Task: estimate the HSE06+D3 result for HgB2C8N8 (space group P-3m1, trigonal) (+3% (0001) biaxial strain).
Answer: volume 17.4 Å³ per atom

Task: estimate the HSE12 result for Y2ZnAl (space group Amm2, orthorhombic).
Answer: calculated band gap 0.00 eV

Task: estimate the PET-OMat-S+D3(BJ) (machine-learned potential) result for ordered Al0.5Ga0.5Se2 (space group P1, triclinic).
Answer: volume 24.9 Å³ per atom

Task: estimate the AM05 result for Lu2TiO5 (space group C2/c).
Answer: calculated smallest direct gap 3.048 eV

Q: What does PET-OMAD-S (machine-learned potential) give for Ga3NSb2 (space group I-4m2, tetragonal)?
A: The lowest optical phonon at the zone centre (negative if imaginary) is -49.04 cm⁻¹.

Task: estimate the GW (G0W0 from r2SCAN) result for elpasolite Cs2NaYCl6.
Answer: calculated smallest direct gap 8.202 eV

Task: estimate the PET-OMat-S (machine-learned potential) result for HfTiNb2Se8 (space group C2/m, monoclinic) (remark: doubtful: it includes the strain energy of another functional's geometry).
Answer: energy of formation -0.99 eV per atom

Q: What does DFT-HSE06 give for Ge2ClF5 (space group I4mm, tetragonal)?
A: The calculated band gap is 4.46 eV.

Task: estimate the EAM (force field) result for Au5Al (space group Cmmm, orthorhombic) (remark: without LO-TO splitting).
Answer: top optical phonon 210 cm⁻¹

Q: What does rev-vdW-DF2 give for PbZnCd2Se2Te2 (space group Cm, monoclinic)?
A: The energy of formation is -0.42 eV per atom.

Task: estimate the HISS result for Hf3ZrN2S2 (space group P3m1, trigonal) (in the unit cell of Hf3ZrC2S2).
Answer: density of states within about 0.2 eV of the Fermi level 0.354 states/eV per atom

Task: estimate the PET-OMAD-S (machine-learned potential) result for ZrWAg (space group P4/nmm, tetragonal).
Answer: volume 17.8 Å³ per atom

Task: estimate the DFT-HSE06 result for In4GaPAs4 (space group R3m, rhombohedral) (+1.5% (0001) biaxial strain).
Answer: calculated band gap 0.45 eV

Q: What does DFT-PBEsol give for YNi2GeP (space group I4mm, tetragonal)?
A: The resistivity at 300 K is 15.7 μΩ cm.

Q: What does rVV10 give for Ge2S2SeTe (space group P3m1)?
A: The energy of formation is -0.13 eV per atom.

Q: What does DFT-PBEsol give for Li4Sr3Sn2N6 (space group C2/m, monoclinic)?
A: The highest zone-centre vibration of the computed cell is 700.2 cm⁻¹.